Crystal; Space group; Method; Remark; Mixing energy relative to KPH and KAsH in the P1 structure [meV per atom]
K4As3PH4; P1; r²SCAN50; doubtful: it includes the strain energy of another functional's geometry; 2.476
K4AsP3H4; P1; r²SCAN50; doubtful: it includes the strain energy of another functional's geometry; 2.798